Simulation summary

crystal  system  functional  remark  result
H-covered Si(110)  reaction SiCl4(g) + H* → SiCl3* + HCl(g) (exchange with a surface group; the two bonds swap partners) at a surface Si atom, 1.25 nm² cell  transition-state theory on ωB97M-V//r2SCAN+rVV10  not checked against measurements; another reaction may be faster  log₁₀ of the first-order rate constant for reaction from the adsorbed state, in s⁻¹, at 800 °C -1.2; log₁₀ of the first-order rate constant for reaction from the adsorbed state, in s⁻¹, at 1000 °C 1.0
amorphous SiO2 with 4.1 OH per nm²  reaction O-H* + O-SiHCl2* → (O)2SiHCl* + HCl (later ligand exchange; following O-H* + SiHCl3 → O-SiHCl2* + HCl; the grafted Si is bonded to one O of the surface), 1.45 nm² cell  transition-state theory on ωB97M-V//r2SCAN+rVV10 with a CCSD(T) cluster correction  r2SCAN+rVV10 missed its lab check on barriers; one patch of a glass that a learned potential made  log₁₀ of the first-order rate constant for barrier crossing at 100 °C, in s⁻¹ -4.0; log₁₀ of the first-order rate constant for barrier crossing at 200 °C, in s⁻¹ -0.7; log₁₀ of the first-order rate constant for barrier crossing at 300 °C, in s⁻¹ 1.4; log₁₀ of the first-order rate constant for barrier crossing at 400 °C, in s⁻¹ 2.9